Q: What does r2SCAN+rVV10 give for charge-compensated Er-doped tetragonal ZrO₂ (P42/nmc) with Er on 6.25% of cation sites and vacancies on 1.56% of O sites (clamped to the polar phase's (001) plane at 0% biaxial strain, in its own lowest orientation, one quasi-random Zr30Er2O63 cell) (remark: not checked against measurements)?
A: The shortest pseudocubic lattice parameter is 5.075 Å, the pseudocubic lattice parameter bpc, with apc ≤ bpc ≤ cpc is 5.091 Å and the longest pseudocubic lattice parameter is 5.279 Å.

Q: What does r2SCAN give for antipolar Pbca ZrO₂ with a cation-site Sn fraction of 6.25% and an uncompensated O-site vacancy fraction of 1.56% (stress-free, one quasi-random Zr30Sn2O63 cell) (remark: not checked against measurements)?
A: The shortest pseudocubic lattice parameter is 5.036 Å, the pseudocubic lattice parameter bpc, with apc ≤ bpc ≤ cpc is 5.110 Å and the longest pseudocubic lattice parameter is 5.274 Å.

Task: estimate the r2SCAN result for monoclinic (P21/c) HfO2 with Si on 6.25% of the cation sites (clamped to the polar phase's (111) plane at +1% biaxial strain, in its own lowest orientation, one quasi-random Hf30Si2O64 cell) (remark: not checked against measurements; the monoclinic phase is strongly distorted).
Answer: shortest pseudocubic lattice parameter 5.044 Å, pseudocubic lattice parameter bpc, with apc ≤ bpc ≤ cpc 5.164 Å and longest pseudocubic lattice parameter 5.416 Å

Q: What does r2SCAN give for tetragonal (P42/nmc) Hf0.5Zr0.5O2 with In on 3.12% of the cation sites and Ta on 3.12% of the cation sites (stress-free, one quasi-random Hf15Zr15InTaO64 cell) (remark: not checked against measurements)?
A: The shortest pseudocubic lattice parameter is 5.076 Å, the pseudocubic lattice parameter bpc, with apc ≤ bpc ≤ cpc is 5.077 Å and the longest pseudocubic lattice parameter is 5.225 Å.

Q: What does PBEsol give for tetragonal Hf₀.₅Zr₀.₅O₂:C (P42/nmc, C at 3.12% of cations) (stress-free, one quasi-random Zr16Hf15CO64 cell) (remark: not checked against measurements; the tetragonal cell is distorted, and is tetragonal only on average)?
A: The shortest pseudocubic lattice parameter is 5.070 Å, the pseudocubic lattice parameter bpc, with apc ≤ bpc ≤ cpc is 5.078 Å and the longest pseudocubic lattice parameter is 5.192 Å.

Task: estimate the r2SCAN+rVV10 result for antipolar orthorhombic Pbca ZrO₂ with a cerium cation fraction of 6.25% (clamped to the polar phase's (111) plane at +3% biaxial strain, in its own lowest orientation, one quasi-random Zr30Ce2O64 cell) (remark: not checked against measurements).
Answer: shortest pseudocubic lattice parameter 5.140 Å, pseudocubic lattice parameter bpc, with apc ≤ bpc ≤ cpc 5.163 Å and longest pseudocubic lattice parameter 5.339 Å

Task: estimate the LDA result for tetragonal (P42/nmc) HfO₂ co-doped with La on 3.12% and Gd on 3.12% of the cation sites, with compensating vacancies on 1.56% of the O sites (stress-free, one quasi-random Hf30LaGdO63 cell) (remark: not checked against measurements; the tetragonal cell is distorted, and is tetragonal only on average).
Answer: shortest pseudocubic lattice parameter 5.048 Å, pseudocubic lattice parameter bpc, with apc ≤ bpc ≤ cpc 5.049 Å and longest pseudocubic lattice parameter 5.111 Å

Q: What does HSE06 give for P42/nmc tetragonal ZrO₂:(Y,F), Y on 12.5% of cation sites, F on 6.25% of anion sites (stress-free, one quasi-random Zr28Y4O60F4 cell) (remark: not checked against measurements; the tetragonal cell is distorted, and is tetragonal only on average)?
A: The shortest pseudocubic lattice parameter is 5.127 Å, the pseudocubic lattice parameter bpc, with apc ≤ bpc ≤ cpc is 5.134 Å and the longest pseudocubic lattice parameter is 5.231 Å.

Q: What does r2SCAN give for monoclinic (P21/c) HfO2 with Al on 6.25% of the cation sites and Ta on 6.25% of the cation sites (clamped to the polar phase's (001) plane at +2% biaxial strain, in its own lowest orientation, one quasi-random Hf28Al2Ta2O64 cell) (remark: not checked against measurements)?
A: The shortest pseudocubic lattice parameter is 5.086 Å, the pseudocubic lattice parameter bpc, with apc ≤ bpc ≤ cpc is 5.091 Å and the longest pseudocubic lattice parameter is 5.362 Å.

Task: estimate the PBEsol result for antipolar orthorhombic (Pbca) Hf0.5Zr0.5O2 with Y on 3.12% of the cation sites, Sc on 3.12% of the cation sites and compensating vacancies on 1.56% of the O sites (stress-free, one quasi-random Hf15Zr15YScO63 cell) (remark: not checked against measurements).
Answer: shortest pseudocubic lattice parameter 5.018 Å, pseudocubic lattice parameter bpc, with apc ≤ bpc ≤ cpc 5.079 Å and longest pseudocubic lattice parameter 5.235 Å

Task: estimate the PBEsol result for charge-compensated Lu-doped tetragonal Hf₀.₅Zr₀.₅O₂ (P42/nmc) with Lu on 6.25% of cation sites and vacancies on 1.56% of O sites (clamped to the polar phase's (111) plane at +2% biaxial strain, in its own lowest orientation, one quasi-random Hf15Zr15Lu2O63 cell) (remark: not checked against measurements; the tetragonal cell is distorted, and is tetragonal only on average).
Answer: shortest pseudocubic lattice parameter 5.110 Å, pseudocubic lattice parameter bpc, with apc ≤ bpc ≤ cpc 5.113 Å and longest pseudocubic lattice parameter 5.195 Å

Task: estimate the HSE06 result for m-Hf₀.₅Zr₀.₅O₂ (space group P21/c) with substitutional Ga at 6.25% of cation sites and F at 3.12% of anion sites (stress-free, one quasi-random Hf15Zr15Ga2O62F2 cell) (remark: not checked against measurements).
Answer: shortest pseudocubic lattice parameter 5.135 Å, pseudocubic lattice parameter bpc, with apc ≤ bpc ≤ cpc 5.157 Å and longest pseudocubic lattice parameter 5.328 Å

Q: What does r2SCAN give for charge-compensated Sr-doped tetragonal Hf₀.₅Zr₀.₅O₂ (P42/nmc) with Sr on 6.25% of cation sites and vacancies on 3.12% of O sites (clamped to the polar phase's (111) plane at 0% biaxial strain, in its own lowest orientation, one quasi-random Hf15Zr15Sr2O62 cell) (remark: not checked against measurements; the tetragonal cell is distorted, and is tetragonal only on average)?
A: The shortest pseudocubic lattice parameter is 5.138 Å, the pseudocubic lattice parameter bpc, with apc ≤ bpc ≤ cpc is 5.154 Å and the longest pseudocubic lattice parameter is 5.171 Å.

Task: estimate the LDA result for monoclinic (P21/c) ZrO2 with Zn on 6.25% of the cation sites and compensating vacancies on 3.12% of the O sites (stress-free, one quasi-random Zr30Zn2O62 cell) (remark: not checked against measurements).
Answer: shortest pseudocubic lattice parameter 5.095 Å, pseudocubic lattice parameter bpc, with apc ≤ bpc ≤ cpc 5.157 Å and longest pseudocubic lattice parameter 5.245 Å

Task: estimate the r2SCAN+rVV10 result for polar Pca2₁ ZrO₂ containing Ca on 3.12% of cation sites together with compensating O-site vacancies on 1.56% of O sites (clamped to the polar phase's (111) plane at -2% biaxial strain, in its own lowest orientation, one quasi-random Zr31CaO63 cell) (remark: not checked against measurements).
Answer: shortest pseudocubic lattice parameter 5.033 Å, pseudocubic lattice parameter bpc, with apc ≤ bpc ≤ cpc 5.072 Å and longest pseudocubic lattice parameter 5.228 Å

Task: estimate the r2SCAN+rVV10 result for P21/c HfO₂ with 6.25% of the cations replaced by Ti (clamped to the polar phase's (111) plane at 0% biaxial strain, in its own lowest orientation, one quasi-random Hf30Ti2O64 cell) (remark: not checked against measurements; the monoclinic phase is strongly distorted).
Answer: shortest pseudocubic lattice parameter 5.030 Å, pseudocubic lattice parameter bpc, with apc ≤ bpc ≤ cpc 5.145 Å and longest pseudocubic lattice parameter 5.378 Å

Task: estimate the r2SCAN+rVV10 result for vacancy-compensated Ca-doped Hf₀.₅Zr₀.₅O₂ in the antipolar Pbca structure, 3.12% Ca on cation sites, 1.56% V_O on O sites (clamped to the polar phase's (111) plane at +2% biaxial strain, in its own lowest orientation, one quasi-random Zr16Hf15CaO63 cell) (remark: not checked against measurements).
Answer: shortest pseudocubic lattice parameter 5.076 Å, pseudocubic lattice parameter bpc, with apc ≤ bpc ≤ cpc 5.123 Å and longest pseudocubic lattice parameter 5.295 Å

Task: estimate the HSE06 result for Ge:ZrO₂, monoclinic P21/c, with Ge on 6.25% of cation sites and uncompensated V_O on 1.56% of O sites (stress-free, one quasi-random Zr30Ge2O63 cell) (remark: not checked against measurements).
Answer: shortest pseudocubic lattice parameter 5.138 Å, pseudocubic lattice parameter bpc, with apc ≤ bpc ≤ cpc 5.185 Å and longest pseudocubic lattice parameter 5.336 Å

Q: What does r2SCAN+rVV10 give for vacancy-compensated N-doped HfO₂ (monoclinic, P21/c) with 3.12% N on anion sites and 1.56% vacancies on O sites (clamped to the polar phase's (111) plane at 0% biaxial strain, in its own lowest orientation, Hf32O61N2 cell) (remark: not checked against measurements; the monoclinic phase is strongly distorted)?
A: The shortest pseudocubic lattice parameter is 5.056 Å, the pseudocubic lattice parameter bpc, with apc ≤ bpc ≤ cpc is 5.161 Å and the longest pseudocubic lattice parameter is 5.378 Å.

Task: estimate the LDA result for tetragonal (P42/nmc) Hf0.5Zr0.5O2 with Sn on 6.25% of the cation sites (clamped to the polar phase's (111) plane at 0% biaxial strain, in its own lowest orientation, one quasi-random Hf15Zr15Sn2O64 cell) (remark: not checked against measurements).
Answer: shortest pseudocubic lattice parameter 5.017 Å, pseudocubic lattice parameter bpc, with apc ≤ bpc ≤ cpc 5.021 Å and longest pseudocubic lattice parameter 5.134 Å

Q: What does LDA give for Sn-doped t-ZrO₂ (P42/nmc) with 3.12% cation substitution and 1.56% of O sites vacant, the vacancies left uncompensated (stress-free, one quasi-random Zr31SnO63 cell) (remark: not checked against measurements)?
A: The shortest pseudocubic lattice parameter is 5.035 Å, the pseudocubic lattice parameter bpc, with apc ≤ bpc ≤ cpc is 5.035 Å and the longest pseudocubic lattice parameter is 5.113 Å.

Q: What does r2SCAN give for tetragonal Hf₀.₅Zr₀.₅O₂:Te (P42/nmc, Te at 3.12% of cations) (stress-free, one quasi-random Zr16Hf15TeO64 cell) (remark: not checked against measurements)?
A: The shortest pseudocubic lattice parameter is 5.090 Å, the pseudocubic lattice parameter bpc, with apc ≤ bpc ≤ cpc is 5.091 Å and the longest pseudocubic lattice parameter is 5.231 Å.

Q: What does LDA give for antipolar orthorhombic (Pbca) Hf0.5Zr0.5O2 with Cd on 9.38% of the cation sites and compensating vacancies on 4.69% of the O sites (stress-free, one quasi-random Zr15Hf14Cd3O61 cell) (remark: not checked against measurements)?
A: The shortest pseudocubic lattice parameter is 4.997 Å, the pseudocubic lattice parameter bpc, with apc ≤ bpc ≤ cpc is 5.065 Å and the longest pseudocubic lattice parameter is 5.151 Å.

Task: estimate the r2SCAN result for yttrium- and niobium-codoped HfO₂, space group Pbcn (No. 60), cation-site fractions 3.12% Y and 3.12% Nb (stress-free, one quasi-random Hf30YNbO64 cell) (remark: not checked against measurements).
Answer: shortest pseudocubic lattice parameter 4.914 Å, pseudocubic lattice parameter bpc, with apc ≤ bpc ≤ cpc 5.225 Å and longest pseudocubic lattice parameter 5.741 Å

Task: estimate the PBEsol result for polar Pca2₁ orthorhombic HfO₂ (clamped to the polar phase's (011) plane at +1% biaxial strain, in its own lowest orientation) (remark: not checked against measurements).
Answer: shortest pseudocubic lattice parameter 5.019 Å, pseudocubic lattice parameter bpc, with apc ≤ bpc ≤ cpc 5.049 Å and longest pseudocubic lattice parameter 5.281 Å

Task: estimate the PBEsol result for vacancy-compensated N-doped HfO₂ (monoclinic, P21/c) with 3.12% N on anion sites and 1.56% vacancies on O sites (stress-free, Hf32O61N2 cell) (remark: not checked against measurements).
Answer: shortest pseudocubic lattice parameter 5.106 Å, pseudocubic lattice parameter bpc, with apc ≤ bpc ≤ cpc 5.173 Å and longest pseudocubic lattice parameter 5.276 Å

Q: What does PBEsol give for ZrO₂ in the monoclinic P21/c structure, cation sublattice 12.5% occupied by V and 3.12% vacant to compensate the dopant charge (stress-free, one quasi-random Zr27V4O64 cell) (remark: not checked against measurements)?
A: The shortest pseudocubic lattice parameter is 5.090 Å, the pseudocubic lattice parameter bpc, with apc ≤ bpc ≤ cpc is 5.145 Å and the longest pseudocubic lattice parameter is 5.335 Å.

Task: estimate the PBEsol result for monoclinic P21/c HfO₂ co-doped with Lu (12.5%) and Ta (12.5%) on the cation sublattice (stress-free, one quasi-random Hf24Lu4Ta4O64 cell) (remark: not checked against measurements).
Answer: shortest pseudocubic lattice parameter 5.103 Å, pseudocubic lattice parameter bpc, with apc ≤ bpc ≤ cpc 5.184 Å and longest pseudocubic lattice parameter 5.273 Å

Task: estimate the r2SCAN+rVV10 result for tetragonal ZrO₂:Te (P42/nmc, Te at 3.12% of cations) (stress-free, one quasi-random Zr31TeO64 cell) (remark: not checked against measurements).
Answer: shortest pseudocubic lattice parameter 5.093 Å, pseudocubic lattice parameter bpc, with apc ≤ bpc ≤ cpc 5.093 Å and longest pseudocubic lattice parameter 5.213 Å

Q: What does HSE06 give for tetragonal ZrO₂:Ce (P42/nmc, Ce at 37.5% of cations) (stress-free, one quasi-random Zr20Ce12O64 cell) (remark: not checked against measurements)?
A: The shortest pseudocubic lattice parameter is 5.199 Å, the pseudocubic lattice parameter bpc, with apc ≤ bpc ≤ cpc is 5.211 Å and the longest pseudocubic lattice parameter is 5.305 Å.

Q: What does r2SCAN give for charge-compensated Sr-doped tetragonal Hf₀.₅Zr₀.₅O₂ (P42/nmc) with Sr on 3.12% of cation sites and vacancies on 1.56% of O sites (clamped to the polar phase's (001) plane at 0% biaxial strain, in its own lowest orientation, one quasi-random Zr16Hf15SrO63 cell) (remark: not checked against measurements; the tetragonal cell is distorted, and is tetragonal only on average)?
A: The shortest pseudocubic lattice parameter is 5.057 Å, the pseudocubic lattice parameter bpc, with apc ≤ bpc ≤ cpc is 5.111 Å and the longest pseudocubic lattice parameter is 5.278 Å.

Q: What does PBEsol give for charge-compensated B-doped tetragonal ZrO₂ (P42/nmc) with B on 6.25% of cation sites and vacancies on 1.56% of O sites (stress-free, one quasi-random Zr30B2O63 cell) (remark: not checked against measurements; the tetragonal cell is distorted, and is tetragonal only on average)?
A: The shortest pseudocubic lattice parameter is 5.083 Å, the pseudocubic lattice parameter bpc, with apc ≤ bpc ≤ cpc is 5.085 Å and the longest pseudocubic lattice parameter is 5.160 Å.